amorphous InGaZnO4 quenched at 3 K/ps, In atom (with a share of the trapped electrons; neighbours O at 2.09, 2.13, 2.16, 2.23 and 2.38 Å; nearest metal In at 2.88 Å; 2.01 Å from the defect) at an O vacancy (charge 0; the missing O was bonded to 3 In; nearest metals In at 1.9 Å, In at 2.0 Å, In at 2.1 Å, Zn at 2.9 Å and Ga at 3.4 Å)
functional: r2SCAN meta-GGA
remark: such values missed their lab check, which had only other elements; a learned potential made the glass
quadrupole coupling C_Q of ¹¹⁵In: -128 MHz
field-gradient asymmetry η: 0.64

amorphous-phase In2O3, In atom (with a share of the trapped electrons; neighbours O at 2.18, 2.19, 2.20 and 2.23 Å; nearest metal In at 2.86 Å; 1.82 Å from the defect) at an O vacancy (charge 0; the missing O was bonded to 3 In; nearest metals In at 1.8 Å, In at 1.8 Å, In at 2.5 Å, In at 3.4 Å and In at 3.7 Å)
functional: r2SCAN meta-GGA
remark: such values missed their lab check, which had only other elements; a learned potential made the glass
quadrupole coupling C_Q of ¹¹⁵In: 140 MHz
field-gradient asymmetry η: 0.71